* monoclinic HfO2 [P2_1/c, No. 14], Lu–Lu complex (LuHf–LuHf), charge -1, spin 1/2, about C1 symmetry, nucleus: Hf with 7 O at 2.05 to 2.21 Å, 2.1 Å from the atom with the most spin: r2SCAN on HSE06 geometries (remark: this charge is never the stable one; the isotropic part lacks core polarization) isotropic ¹⁷⁷Hf hyperfine coupling a -20.1 MHz, axial ¹⁷⁷Hf hyperfine coupling b (A∥ = a + 2b) -0.66 MHz